{"formula": "trigonal AlInSeTe", "sg": "P3m1", "xc": "DFT-LDA", "theoretical largest Eg near the Fermi energy [eV]": 0.327, "theoretical E_LUMO − E_HOMO [eV]": 0.327}
{"formula": "rhombohedral BaSrTi2O6 (BST50)", "sg": "R3m", "xc": "B3LYP", "theoretical largest Eg near the Fermi energy [eV]": 4.155, "theoretical E_LUMO − E_HOMO [eV]": 4.155, "experiment": "Ba0.5Sr0.5TiO3 (alloy, Pm-3m): optical gap 3.96 eV (film)"}
{"formula": "monoclinic AsGaInP", "sg": "Cm", "xc": "r2SCANh+D4", "theoretical largest Eg near the Fermi energy [eV]": 1.053, "theoretical E_LUMO − E_HOMO [eV]": 1.053}
{"formula": "tetragonal MnCr2S4 (manganese thiochromite)", "sg": "I41/amd", "case": "substitutional Al on the Mn site, 1 in 4", "xc": "r2SCAN0", "remark": "doubtful: the moment doesn't fit the electron count, so bands are partly filled on this k-mesh", "theoretical largest Eg near the Fermi energy [eV]": 1.691, "theoretical E_LUMO − E_HOMO [eV]": 0.000, "total spin magnetic moment of the cell [Bohr magnetons]": 9.5, "maximum atom-resolved spin moment [Bohr magnetons]": 4.462}
{"formula": "Bi2Sb2Se3Te3", "case": "2D sheet", "xc": "DFT-LDA", "theoretical largest Eg near the Fermi energy [eV]": 0.817, "theoretical E_LUMO − E_HOMO [eV]": 0.817}
{"formula": "TiSnS4", "sg": "P3m1", "xc": "PBE+D3(BJ)", "theoretical largest Eg near the Fermi energy [eV]": 0.380, "theoretical E_LUMO − E_HOMO [eV]": 0.380}
{"formula": "SnPtSe4", "sg": "Imma", "xc": "HSE", "theoretical largest Eg near the Fermi energy [eV]": 1.049, "theoretical E_LUMO − E_HOMO [eV]": 1.049}
{"formula": "HfZrSnSe6 (hafnium zirconium tin selenide)", "case": "neutral Hf on the Zr site in a sheet, 36-atom cell", "xc": "HSE06@PBE", "remark": "doubtful", "theoretical largest Eg near the Fermi energy [eV]": 0.917}